Calculated properties

According to rev-vdW-DF2, RhO* dissociation to Rh* and O* on the Rh(211) surface has a Rh-O bond length in the transition state (breaking bond) of 2.82 Å, a magnitude of the TS imaginary frequency with the slab atoms held fixed of 194 cm-1, a net Bader charge of the adsorbate at the transition state of -0.69 e and a ΔE_ZPE‡ for the forward reaction of -0.02 eV.